DFT results

formula & symmetry & case & theory & softest optical mode frequency at q = 0 (negative if unstable) [cm⁻¹] \\
\hline
CaIn2Se4 & I422 & - & PET-OMAD-S (machine-learned potential) & 32.75 \\
tetragonal ZrAuGe2 & P4/nmm & same cell size and shape as ZrCuGe2 & DFT (PBEsol) & 40.32 \\